Task: estimate the DFT (PBEsol) result for SnGe3 in P-4m2 (+2.25% shear strain between [110] and [001]).
Answer: D(E) averaged from about 0.2 eV below to about 0.2 eV above EF 0.063 states/eV per atom, ΔE vs. the undeformed cell 1.822 meV/atom and stress in shear 1.004 GPa

Task: estimate the TM result for YRuAl in P-62m, #189.
Answer: D(E) averaged from about 0.2 eV below to about 0.2 eV above EF 0.585 states/eV per atom

Task: estimate the SOGGA result for ordered Hg0.75Cd0.25Se0.5Te0.5 in Pmm2, #25.
Answer: enthalpy of formation -0.20 eV atom⁻¹

Task: estimate the rVV10 result for GaAlTeS2 in Cmc2_1, #36 (remark: doubtful: the cell and its end members may not have kept one structure).
Answer: mixing enthalpy with respect to Cmc21 GaAlS3 and Cmc21 GaAlTe3 61.83 meV/atom